wurtzite GaN alloyed with La at 8.33% of the cation sites, (0001) growth plane, -1% biaxial strain, disorder represented by a single quasi-random Ga$_{44}$La$_4$N$_{48}$ supercell / r2SCAN meta-GGA (remark: the same calculation in HSE06 missed its lab check) / computed band gap (counting any defect levels) 1.9 eV
solid Sn(C10H18P2) (C10H18P2 has SMILES CC(C)(C)C1=PC(C(C)(C)C)=P1), molecular solid crystallizing in C2/c, primitive cell containing 2 formula units / r2SCAN+rVV10//rev-vdW-DF2 (remark: the same calculation in rev-vdW-DF2 missed its lab check on differences between like compounds; melting and decomposition are ignored) / log10 of the vapor pressure in Pa (25 °C) -2.6 / log10 of the vapor pressure in Pa (75 °C) 0.0 / log10 of the vapor pressure in Pa (125 °C) 1.9 / log10 of the vapor pressure in Pa (175 °C) 3.4 / sublimation temperature at a vapor pressure of 1 Torr 405 K
bare copper(111), reaction RuO4 → RuO3* + O* at a full inhibitor layer of diethyl sulfide (bound by Et2S → C4H9S* + ½ H2; 2.7 per nm²), less one molecule per cell,, surface cell area 1.48 nm² / r2SCAN+rVV10 / Bader charge of the reacting Ru atom at the transition state 1.49 e / Bader charge of the reacting O atom at the transition state -1.04 e
free pair of neutral germanium and bismuth atoms, collision: head-on, energy: CM frame, electronic state: lowest found / scalar-relativistic Hartree-Fock (remark: not checked against measurements) / distance of closest approach (at 300 eV) 0.944 Å / distance of closest approach (at 1000 eV) 0.698 Å / distance of closest approach (at 3000 eV) 0.510 Å
gas-phase reaction BH2Me → BHMe + H / PBE0-D3(BJ) / B-H distance to the leaving ligand in the reactant 1.198 Å / total Wiberg-Mayer bond order to the leaving ligand 0.98 / relaxed force constant of the bond that breaks 368 N/m / Bader charge on the leaving ligand in the reactant -0.64 e / electronic dissociation energy to unrelaxed fragments 445 kJ/mol
ScAl7N8 [Cm], Fe on Sc's site, an ordered alloy / HSE06 hybrid DFT / distance from the Fe atom to its nearest neighbour, N (charge +2) 1.83 Å / displacement of the Fe atom from the lattice site (charge +2) 0.03 Å / distance from the Fe atom to its nearest neighbour, N (charge +1) 1.88 Å / displacement of the Fe atom from the lattice site (charge +1) 0.04 Å / distance from the Fe atom to its nearest neighbour, N (charge 0) 1.95 Å / displacement of the Fe atom from the lattice site (charge 0) 0.05 Å
underdense amorphous InGaZnO$_4$ of density 4.75 g/cm³, O atom (bonded to 3 Ga; 3.64 Å from the defect) at interstitial H (charge +1; as a hydroxyl; nearest metals Ga at 2.5 Å, Ga at 2.7 Å, In at 2.8 Å, Ga at 3.3 Å and Ga at 3.9 Å) / r2SCAN meta-GGA (remark: not checked against measurements; a learned potential made the glass; includes a lasting rearrangement of the glass; without the cell's charged background, about 0.2 eV higher per unit of positive charge; with the core hole its sign may differ) / initial-state O 1s binding-energy shift (relative to its element's mean in the defect-free film) 0.33 eV / initial-state O 1s binding-energy shift (relative to the same atom without the defect) -0.16 eV
reaction Ir(MeCp)(chd)(g) → Ir(s) + chd(g) + cyclo[C(CH2)CHCHCHCH](g) + 1/2 H2(g), chd: 1,3-cyclohexadiene / r2SCAN+rVV10//rev-vdW-DF2 (remark: this method missed its lab check, putting depositions too far uphill) / electronic reaction energy 1.04 eV / reaction free energy with each gas at 1 bar (200 °C) -0.31 eV / reaction free energy with each gas at 1 bar (300 °C) -0.55 eV / reaction free energy with each gas at 1 bar (400 °C) -0.80 eV
gas-phase dissociative electron attachment e⁻ + GeMe(NMe2) → Ge(NMe2)⁻ + CH3 / r2SCAN-D4//ωB97X-D3(BJ) (remark: not checked against measurements; a ground state's spin is unsure) / thermochemical threshold energy at 0 K 2.05 eV
ZrSi (zirconium monosilicide) [Cmcm], random distribution of zirconium vacancies, c = 6.2/100 per lattice site, or 12% relative to Zr sites only, static ions, directional average / LDA + Kubo-Greenwood on PBEsol geometries (remark: not checked against measurements) / residual resistivity 186 μΩ cm / residual resistivity per defect concentration 30 μΩ cm per % of sites
gas-phase reaction BiH2(OiPr) → BiH2(OH) + propene / transition-state theory on r2SCAN-D4//PBE0-D3(BJ) (remark: not checked against measurements) / log10 of the high-pressure rate constant in s⁻¹ (200 °C) -10.9 / log10 of the high-pressure rate constant in s⁻¹ (300 °C) -6.6 / log10 of the high-pressure rate constant in s⁻¹ (400 °C) -3.5
fluorinated ZnO(10$\bar{1}$0) in the wurtzite structure, 11.9×10¹⁴ F/cm², ligand transfer F* + SiCl(CH3)3 → Cl* + SiF(CH3)3, which hands Cl to a top Zn atom (originally bonded to 4 F and 1 O), 1.34 nm² supercell / transition-state theory on rev-vdW-DF2//r2SCAN+rVV10 (remark: r2SCAN+rVV10 missed its lab check on barriers; the surface is metastable, as it has a lower form) / log10 of the rate constant of crossing the barrier in s⁻¹ (from the adsorbed state, 150 °C) 4.7 / log10 of the rate constant of crossing the barrier in s⁻¹ (from the adsorbed state, 250 °C) 6.2 / log10 of the rate constant of crossing the barrier in s⁻¹ (from the adsorbed state, 350 °C) 7.2
a-Ga$_2$O$_3$ with interstitial H, simulation cell of 180 atoms, sample ID 2 / HISS (remark: a learned potential made the glass; not checked against measurements) / transition level below conduction band (+1/-1, between each charge's most stable site, counting only the hydride at -1) 0.51 eV / transition level below conduction band (+1/-1, between each charge's most stable site) 0.51 eV
the aqueous cleavage of the Si-O bond of Si(OSiH3)(OH)2-OH (a cluster model of SiO2) by HF2⁻, 3 further explicit waters, etchant at 1 mol/L, associative path / DLPNO-CCSD(T)/CBS//B3LYP-D4 plus ωB97M-V/SMD solvation (remark: this method missed its lab check) / Gibbs energy barrier at 25 °C (largest rise from the reactants or any minimum reached first) 56.0 kJ/mol / log10 of the Eyring rate per bond in s⁻¹ (25 °C, 1 mol/L of etchant) 3.0
otherwise hydrogen-terminated Si(110) surface, band of the Si-H stretch of SiH bonded to three Si (2 modes per cell) at the reacting site before the step BH3(g) → BH2* + H* (at two bonded surface atoms (bare Si and bare Si)), 1.3 nm² surface cell / GGA-PBEsol (remark: not checked against measurements) / infrared intensity (per cell, field normal to the surface) 16 km/mol
gas-phase reaction Ir(MeCp)(chd) → Ir(MeCp) + chd, chd: 1,3-cyclohexadiene / a collision-limit estimate on CCSD(T)//PBE0-D3(BJ) (remark: not checked against measurements) / log10 of an upper bound on the high-pressure rate constant in s⁻¹ (200 °C) -30.9 / log10 of an upper bound on the high-pressure rate constant in s⁻¹ (300 °C) -21.8 / log10 of an upper bound on the high-pressure rate constant in s⁻¹ (400 °C) -15.4